r2SCAN with HSE06's shift gives a-Zn25.5Sn16.3O58.2 (remark: a learned potential made the glass) a n at 633 nm of 2.073. DFT (r2SCAN) gives amorphous Si58N42 at 2.717 g/cm³ (remark: a learned potential made the glass) an ε(0) of 11.1. DFT (r2SCAN) predicts that a-Si38.1Al3.3O13.5N45.1 (remark: a learned potential made the glass) has an ε(0) of 7.94. DFT (r2SCAN) predicts that a-Zn31.6Hf12.3O56.1 (remark: a learned potential made the glass) has an ε(0) of 16.2.